[HISS] Mg2AgGaTe4 (space group I-42m): B0 = 42 GPa
[PBEsol] LaWF6 (space group Fm-3m): B0 = 80 GPa